Relaxed structures from a DFT study of W on Si's site at the perfect screw dislocation in Si (Fd-3m)

They can include metastable forms and reference structures, such as a clean host or a free molecule. Learned potentials proposed many of the starting structures, and made any amorphous part.

The defect in the dipole's cell (Si575W, charge +2, net moment 2 μB), relaxed in r2SCAN:
576
Lattice="20.3435 -18.8596 1.9249 19.8426 18.8596 -1.9245 0 0 15.3992" pbc="T T T"
Si 28.893 9.822 -0.943
Si 13.281 8.962 -0.708
Si 26.662 9.067 -0.733
Si 13.275 6.606 -0.636
Si 15.501 9.765 -0.562
Si 24.407 13.009 -0.572
Si 17.765 5.871 -0.472
Si 24.452 5.918 -0.543
Si 19.983 6.676 -0.461
Si 19.974 9.036 -0.5
Si 22.195 9.839 -0.54
Si 15.498 12.125 -0.527
Si 22.186 12.201 -0.482
Si 17.715 12.929 -0.444
Si 17.793 3.515 -0.331
Si 17.691 15.286 -0.302
Si 19.9 16.102 -0.281
Si 13.566 -0.451 0.046
Si 15.733 0.36 -0.036
Si 39.026 0.385 0.031
Si 19.825 18.455 -0.019
Si 5.58 0.441 0.09
Si 29.106 0.377 0.216
Si 24.678 -3.498 0.37
Si 13.501 -2.809 0.363
Si 32.247 0.549 0.371
Si 5.478 2.786 0.368
Si 26.905 -2.695 0.501
Si 34.549 3.544 0.47
Si 7.711 3.51 0.612
Si 11.305 -6.015 0.73
Si 11.314 -3.697 0.652
Si 32.31 2.863 0.704
Si 7.708 5.886 0.701
Si 29.158 -6.652 0.809
Si 30.021 6.683 0.874
Si 30.021 9.041 0.938
Si 9.923 6.654 1.041
Si 9.927 9.019 0.951
Si 9.052 -6.679 1.054
Si 31.362 -5.847 1.136
Si 31.344 -3.447 1.184
Si 27.785 3.636 1.206
Si 27.78 5.969 1.154
Si 12.158 9.776 1.166
Si 25.547 9.849 1.235
Si 12.199 2.675 1.345
Si 14.409 5.836 1.33
Si 25.542 12.215 1.304
Si 6.754 -2.662 1.386
Si 16.63 6.638 1.429
Si 23.331 6.7 1.392
Si 16.624 8.996 1.378
Si 23.321 9.061 1.367
Si 18.844 9.8 1.425
Si 14.375 12.92 1.381
Si 4.536 -3.486 1.51
Si 33.577 -2.767 1.517
Si 25.593 2.781 1.505
Si 14.422 3.479 1.483
Si 21.11 5.9 1.468
Si 18.834 12.158 1.475
Si 21.05 12.964 1.466
Si 10.276 -0.547 1.609
Si 18.922 2.732 1.622
Si 21.135 3.54 1.597
Si 21.018 15.321 1.617
Si 25.595 0.419 1.777
Si 16.787 -0.43 1.944
Si 23.407 -0.379 1.878
Si 2.175 0.414 1.922
Si 12.399 0.353 1.883
Si 18.997 0.381 1.886
Si 33.571 -0.43 1.983
Si 6.66 -0.339 2.038
Si 35.763 0.394 1.998
Si 19.144 -16.121 2.213
Si 21.357 -15.308 2.22
Si 21.301 -3.531 2.193
Si 16.836 -2.783 2.182
Si 23.515 -2.721 2.231
Si 21.345 -12.95 2.349
Si 19.103 -6.686 2.34
Si 21.323 -5.886 2.344
Si 14.621 -3.583 2.292
Si 35.674 2.736 2.329
Si 4.352 3.572 2.294
Si 16.898 -12.191 2.402
Si 23.564 -12.147 2.415
Si 16.889 -9.836 2.442
Si 23.571 -9.787 2.441
Si 19.11 -9.043 2.392
Si 14.634 -5.938 2.429
Si 14.676 -12.966 2.506
Si 25.804 -6.624 2.498
Si 28.064 -3.492 2.546
Si 10.148 -2.769 2.519
Si 12.416 -9.081 2.642
Si 25.79 -8.98 2.572
Si 12.416 -6.733 2.642
Si 28.041 -5.859 2.681
Si 8.805 2.866 2.658
Si 31.139 3.593 2.686
Si 28.877 0.555 2.77
Si 31.148 5.933 2.764
Si 8.697 0.561 2.938
Si 28.893 9.838 2.915
Si 7.931 -5.862 3.044
Si 11.055 5.845 3.031
Si 32.502 -6.725 3.065
Si 28.91 2.863 3.078
Si 26.67 6.708 3.135
Si 13.277 8.99 3.136
Si 26.665 9.069 3.136
Si 7.938 -3.493 3.164
Si 30.272 -2.755 3.175
Si 11.055 3.48 3.179
Si 13.281 6.628 3.212
Si 24.448 5.925 3.312
Si 19.971 9.029 3.346
Si 15.5 9.776 3.286
Si 22.192 9.833 3.306
Si 15.492 12.136 3.318
Si 24.404 12.998 3.267
Si 34.704 -3.578 3.437
Si 24.469 3.567 3.427
Si 17.759 5.862 3.372
Si 19.979 6.669 3.384
Si 22.183 12.193 3.365
Si 17.711 12.935 3.408
Si 3.383 -2.719 3.492
Si 15.564 2.695 3.463
Si 22.257 2.765 3.539
Si 17.782 3.504 3.512
Si 36.918 -2.782 3.565
Si 17.683 15.293 3.555
Si 19.894 16.104 3.578
Si 26.824 -0.334 3.678
Si 3.221 -0.379 3.841
Si 20.122 -0.401 3.83
Si 15.607 0.353 3.822
Si 22.318 0.412 3.786
Si 13.379 -0.457 3.928
Si 36.895 -0.431 3.864
Si 5.389 0.434 3.91
Si 39.09 0.387 3.881
Si 19.82 18.453 3.879
Si 32.519 0.378 3.973
Si 22.484 -16.095 4.121
Si 17.961 -3.562 4.12
Si 20.174 -2.753 4.089
Si 30.402 -0.548 4.146
Si 18.045 -15.328 4.178
Si 24.657 -3.481 4.217
Si 13.488 -2.801 4.212
Si 5.462 2.792 4.221
Si 18.017 -12.971 4.306
Si 24.684 -12.932 4.342
Si 20.236 -12.172 4.286
Si 20.23 -9.812 4.319
Si 15.762 -6.711 4.342
Si 22.451 -6.651 4.292
Si 17.982 -5.917 4.26
Si 26.877 -2.662 4.324
Si 34.527 3.508 4.307
Si 15.767 -9.067 4.384
Si 22.452 -9.012 4.353
Si 24.673 -5.846 4.381
Si 13.548 -12.206 4.478
Si 26.907 -12.151 4.506
Si 13.546 -9.859 4.528
Si 26.912 -9.796 4.511
Si 11.254 -3.52 4.466
Si 32.307 2.708 4.464
Si 7.649 3.68 4.499
Si 11.264 -5.894 4.566
Si 7.664 5.998 4.567
Si 29.152 -6.691 4.668
Si 30.011 6.698 4.738
Si 29.141 -9.049 4.752
Si 9.928 9.012 4.805
Si 30.015 9.051 4.795
Si 9.047 -6.66 4.912
Si 9.917 6.657 4.888
Si 31.402 -6.024 4.989
Si 31.414 -3.703 5.043
Si 27.798 5.905 5.027
Si 12.161 9.75 5.043
Si 27.802 3.536 5.097
Si 25.533 9.868 5.082
Si 6.762 -2.694 5.208
Si 12.209 2.646 5.222
Si 14.407 5.826 5.177
Si 23.321 6.703 5.242
Si 16.627 8.988 5.22
Si 23.315 9.063 5.217
Si 25.529 12.224 5.156
Si 14.378 12.899 5.245
Si 4.542 -3.503 5.348
Si 14.43 3.463 5.337
Si 21.102 5.902 5.317
Si 16.631 6.628 5.276
Si 18.847 9.797 5.273
Si 18.838 12.158 5.322
Si 21.058 12.966 5.315
Si 33.592 -2.813 5.379
Si 25.582 2.785 5.358
Si 21.126 3.545 5.444
Si 8.674 0.529 5.461
Si 18.913 2.734 5.468
Si 21.029 15.325 5.465
Si 25.686 0.434 5.603
Si 6.553 -0.373 5.747
Si 16.788 -0.432 5.746
Si 23.464 -0.373 5.722
Si 18.981 0.381 5.709
Si 33.661 -0.464 5.793
Si 2.181 0.41 5.835
Si 35.819 0.361 5.836
Si 12.296 0.322 5.876
Si 21.297 -3.527 6.047
Si 16.829 -2.783 6.023
Si 19.168 -16.12 6.065
Si 21.377 -15.313 6.072
Si 14.617 -3.586 6.137
Si 23.511 -2.716 6.087
Si 21.356 -12.955 6.2
Si 19.106 -9.046 6.245
Si 19.1 -6.687 6.194
Si 21.32 -5.885 6.196
Si 35.674 2.705 6.16
Si 4.349 3.569 6.154
Si 16.89 -12.201 6.254
Si 23.573 -12.156 6.267
Si 16.884 -9.843 6.295
Si 23.568 -9.798 6.291
Si 25.79 -6.657 6.342
Si 14.634 -5.94 6.272
Si 14.668 -12.995 6.363
Si 25.794 -9.019 6.416
Si 12.408 -6.716 6.447
Si 28.008 -3.514 6.362
Si 8.811 2.751 6.367
Si 12.409 -9.07 6.47
Si 28.013 -5.88 6.522
Si 10.158 -2.88 6.513
Si 31.125 3.495 6.485
Si 30.35 -0.59 6.643
Si 31.138 5.865 6.587
Si 10.259 -0.574 6.785
Si 28.887 9.833 6.769
Si 7.914 -5.858 6.904
Si 30.251 -2.902 6.88
Si 11.037 5.836 6.877
Si 32.509 -6.763 6.964
Si 7.909 -3.493 7.043
Si 28.897 2.787 7.032
Si 11.022 3.47 7.003
Si 26.653 6.734 6.955
Si 13.283 8.949 6.99
Si 26.654 9.082 6.969
Si 13.276 6.596 7.063
Si 15.505 9.749 7.133
Si 24.409 13.004 7.129
Si 17.766 5.871 7.226
Si 24.442 5.928 7.158
Si 19.986 6.674 7.24
Si 19.974 9.033 7.199
Si 22.196 9.837 7.16
Si 15.506 12.103 7.163
Si 22.186 12.198 7.218
Si 34.701 -3.604 7.301
Si 3.402 -2.723 7.336
Si 15.583 2.704 7.323
Si 24.456 3.57 7.28
Si 17.715 12.925 7.258
Si 36.905 -2.79 7.429
Si 22.244 2.767 7.385
Si 17.796 3.515 7.37
Si 17.69 15.284 7.403
Si 19.896 16.1 7.424
Si 26.631 -0.385 7.643
Si 32.351 0.306 7.64
Si 22.293 0.411 7.607
Si 3.346 -0.381 7.713
Si 13.571 -0.449 7.746
Si 20.088 -0.402 7.667
Si 15.74 0.362 7.665
Si 19.798 18.45 7.715
Si 36.835 -0.445 7.758
Si 5.574 0.437 7.798
Si 39.028 0.378 7.758
Si 20.161 -2.753 7.938
Si 28.732 0.56 7.859
Si 22.481 -16.095 7.988
Si 18.038 -15.338 8.021
Si 17.949 -3.56 7.968
Si 20.232 -12.18 8.132
Si 22.441 -6.664 8.142
Si 17.971 -5.918 8.111
Si 24.641 -3.509 8.066
Si 13.503 -2.807 8.064
Si 5.474 2.782 8.073
Si 34.512 3.47 8.133
Si 18.015 -12.982 8.152
Si 24.684 -12.935 8.204
Si 20.226 -9.822 8.168
Si 15.756 -9.075 8.234
Si 22.446 -9.023 8.202
Si 15.75 -6.717 8.194
Si 24.661 -5.868 8.228
Si 26.857 -2.707 8.19
Si 13.527 -12.217 8.321
Si 32.295 2.641 8.265
Si 7.707 3.504 8.315
Si 26.899 -12.138 8.406
Si 13.526 -9.853 8.372
Si 26.904 -9.79 8.388
Si 11.305 -6.011 8.433
Si 11.316 -3.693 8.353
Si 7.703 5.877 8.404
Si 29.138 -6.696 8.511
Si 29.139 -9.054 8.603
Si 30.019 6.673 8.575
Si 30.023 9.035 8.641
Si 9.919 6.641 8.744
Si 9.921 9.002 8.656
Si 9.05 -6.671 8.761
Si 31.364 -5.964 8.838
Si 31.353 -3.611 8.884
Si 27.757 3.692 8.924
Si 27.764 6.01 8.866
Si 12.158 9.739 8.874
Si 25.547 9.848 8.945
Si 12.2 2.675 9.046
Si 14.409 5.837 9.034
Si 25.542 12.214 9.008
Si 6.755 -2.663 9.087
Si 16.632 6.635 9.13
Si 23.33 6.701 9.1
Si 16.626 8.992 9.079
Si 23.32 9.061 9.071
Si 18.846 9.797 9.125
Si 14.38 12.865 9.074
Si 4.538 -3.49 9.21
Si 33.557 -2.842 9.231
Si 25.575 2.793 9.206
Si 14.423 3.48 9.185
Si 21.11 5.899 9.172
Si 18.835 12.155 9.175
Si 21.052 12.962 9.166
Si 10.279 -0.546 9.309
Si 18.924 2.733 9.328
Si 21.138 3.54 9.306
Si 21.02 15.318 9.317
Si 25.496 0.431 9.496
Si 33.389 -0.506 9.598
Si 16.791 -0.429 9.649
Si 23.335 -0.382 9.59
Si 2.155 0.408 9.642
Si 12.402 0.354 9.583
Si 19.002 0.382 9.597
Si 6.664 -0.34 9.74
Si 35.621 0.339 9.69
Si 19.144 -16.127 9.921
Si 21.355 -15.313 9.927
Si 21.286 -3.539 9.895
Si 16.837 -2.783 9.885
Si 23.495 -2.724 9.933
Si 19.094 -6.698 10.042
Si 21.312 -5.895 10.046
Si 14.622 -3.583 9.993
Si 35.627 2.691 10.015
Si 4.345 3.567 9.999
Si 21.342 -12.956 10.052
Si 16.879 -12.22 10.098
Si 23.559 -12.156 10.118
Si 16.877 -9.859 10.142
Si 23.561 -9.798 10.142
Si 19.099 -9.057 10.093
Si 14.634 -5.939 10.131
Si 14.655 -13.023 10.196
Si 25.781 -6.647 10.196
Si 28.009 -3.539 10.221
Si 10.149 -2.767 10.22
Si 12.415 -9.083 10.343
Si 25.778 -8.999 10.272
Si 12.417 -6.734 10.344
Si 28.766 0.586 10.3
Si 31.158 3.476 10.306
Si 28.013 -5.897 10.376
Si 8.805 2.866 10.36
Si 31.157 5.847 10.428
Si 8.701 0.561 10.639
Si 28.894 9.834 10.615
Si 7.93 -5.858 10.749
Si 11.055 5.844 10.736
Si 32.504 -6.775 10.78
Si 30.233 -2.883 10.787
Si 28.911 2.859 10.758
Si 26.667 9.069 10.849
Si 7.939 -3.49 10.866
Si 11.055 3.478 10.881
Si 13.28 6.626 10.921
Si 26.675 6.707 10.86
Si 13.275 8.987 10.851
Si 24.451 5.925 11.021
Si 19.971 9.028 11.049
Si 15.502 9.768 10.991
Si 22.192 9.832 11.01
Si 15.495 12.124 11.025
Si 24.404 12.997 10.97
Si 34.719 -3.651 11.12
Si 24.48 3.567 11.145
Si 17.759 5.863 11.076
Si 19.979 6.669 11.088
Si 22.184 12.192 11.066
Si 17.711 12.932 11.107
Si 3.385 -2.722 11.192
Si 15.566 2.695 11.166
Si 17.783 3.505 11.217
Si 36.902 -2.795 11.268
Si 26.789 -0.338 11.344
Si 22.265 2.764 11.25
Si 17.683 15.291 11.252
Si 19.892 16.104 11.275
Si 3.227 -0.381 11.543
Si 15.61 0.353 11.526
Si 22.322 0.413 11.524
Si 30.152 -0.683 11.594
Si 13.381 -0.457 11.63
Si 20.126 -0.4 11.551
Si 36.753 -0.446 11.589
Si 5.393 0.435 11.611
Si 38.991 0.372 11.599
Si 19.805 18.455 11.56
Si 32.351 0.322 11.667
Si 22.476 -16.099 11.829
Si 17.961 -3.565 11.823
Si 20.175 -2.754 11.797
Si 18.006 -15.356 11.875
Si 24.656 -3.481 11.911
Si 13.489 -2.801 11.912
Si 5.464 2.793 11.922
Si 17.998 -12.994 12.004
Si 24.679 -12.938 12.044
Si 20.22 -12.185 11.985
Si 20.222 -9.824 12.02
Si 15.759 -6.721 12.042
Si 22.447 -6.656 11.993
Si 17.979 -5.922 11.962
Si 26.876 -2.661 12.016
Si 34.493 3.478 11.998
Si 15.76 -9.08 12.082
Si 22.445 -9.018 12.054
Si 24.67 -5.847 12.081
Si 13.539 -12.236 12.163
Si 26.902 -12.158 12.209
Si 13.54 -9.882 12.222
Si 26.905 -9.805 12.212
Si 11.255 -3.52 12.166
Si 32.27 2.669 12.171
Si 7.65 3.683 12.2
Si 11.265 -5.894 12.266
Si 7.666 6.001 12.268
Si 29.138 -6.706 12.367
Si 30.029 6.66 12.412
Si 29.133 -9.059 12.453
Si 9.928 9.02 12.508
Si 30.022 9.023 12.48
Si 9.048 -6.662 12.613
Si 9.918 6.663 12.59
Si 31.384 -6.045 12.683
Si 31.367 -3.729 12.729
Si 27.823 5.863 12.734
Si 27.856 3.477 12.827
Si 12.155 9.775 12.752
Si 25.534 9.868 12.789
Si 6.764 -2.693 12.908
Si 12.209 2.645 12.923
Si 14.407 5.826 12.882
Si 23.323 6.702 12.948
Si 16.625 8.991 12.928
Si 23.316 9.062 12.92
Si 25.529 12.224 12.859
Si 14.374 12.905 12.945
Si 4.544 -3.504 13.049
Si 33.575 -2.92 13.029
Si 14.429 3.463 13.039
Si 21.104 5.902 13.02
Si 16.63 6.631 12.98
Si 18.847 9.798 12.974
Si 18.839 12.158 13.021
Si 21.058 12.967 13.014
Si 25.617 2.77 13.066
Si 21.129 3.545 13.15
Si 8.679 0.531 13.159
Si 18.916 2.734 13.172
Si 21.031 15.326 13.161
Si 25.777 0.425 13.342
Si 6.56 -0.371 13.444
Si 23.527 -0.372 13.445
Si 18.981 0.381 13.422
Si 33.445 -0.612 13.5
Si 16.788 -0.434 13.451
Si 2.173 0.413 13.523
Si 12.294 0.322 13.576
Si 35.622 0.341 13.594
Si 21.31 -3.525 13.75
Si 16.83 -2.784 13.724
Si 19.133 -16.133 13.768
Si 21.352 -15.322 13.773
Si 14.617 -3.589 13.837
Si 23.531 -2.716 13.794
Si 21.346 -12.961 13.899
Si 19.101 -9.051 13.945
Si 19.101 -6.691 13.895
Si 21.323 -5.885 13.898
Si 35.614 2.702 13.877
Si 4.349 3.575 13.851
Si 16.875 -12.217 13.951
Si 23.568 -12.155 13.966
Si 16.878 -9.854 13.994
Si 23.571 -9.794 13.991
Si 25.808 -6.636 14.04
Si 14.633 -5.943 13.97
Si 28.057 -3.459 14.05
W 30.942 -0.371 13.957
Si 14.651 -13.017 14.056
Si 25.799 -9.004 14.115
Si 12.408 -6.723 14.144
Si 8.814 2.753 14.066
Si 12.41 -9.08 14.163
Si 28.034 -5.837 14.219
Si 10.158 -2.88 14.212
Si 31.151 3.509 14.214
Si 31.148 5.875 14.286
Si 30.281 -2.681 14.511
Si 10.259 -0.575 14.485
Si 7.914 -5.858 14.603
Si 11.039 5.84 14.576
Si 32.494 -6.729 14.675
Si 7.909 -3.493 14.742
Si 11.024 3.474 14.702
Si 26.669 6.714 14.652
Si 28.982 2.671 14.752
Si 34.697 -3.598 14.996
Si 3.404 -2.72 15.033
Si 15.581 2.702 15.022
Si 24.474 3.56 14.979
Si 36.904 -2.789 15.121
Si 22.258 2.763 15.085
Si 22.325 0.408 15.312
Si 3.354 -0.377 15.396
Si 20.109 -0.401 15.369
Si 26.857 -0.366 15.37
Si 36.829 -0.438 15.429
Si 20.169 -2.752 15.638
Si 22.479 -16.092 15.682
Si 18.001 -15.356 15.724
Si 17.955 -3.558 15.667
Si 20.222 -12.186 15.83
Si 22.452 -6.659 15.841
Si 17.974 -5.915 15.81
Si 17.999 -12.992 15.851
Si 24.688 -12.927 15.901
Si 20.225 -9.824 15.866
Si 15.758 -9.071 15.932
Si 22.448 -9.019 15.9
Si 15.753 -6.713 15.892
Si 24.676 -5.857 15.928
Si 13.534 -12.21 16.018
Si 26.904 -12.124 16.104
Si 13.529 -9.848 16.069
Si 26.915 -9.77 16.087
Si 29.15 -9.02 16.302
